Calculated properties

With r²SCAN, we obtain for a Zn atom (bonded to 4 O; 3.35 Å from the defect) at an O vacancy holding one H (charge +1; as H on metal; the missing O was bonded to 1 In, 1 Ga and 1 Zn; nearest metals Ga at 1.5 Å, Zn at 2.4 Å, In at 3.3 Å, Zn at 3.4 Å and Zn at 3.4 Å) in InGaZnO₄ in a low-density amorphous state at 5.24 g/cm³ (remark: such values missed their lab check; a learned potential made the glass) a quadrupole coupling C_Q of ⁶⁷Zn of -21.0 MHz and a field-gradient asymmetry η of 0.21.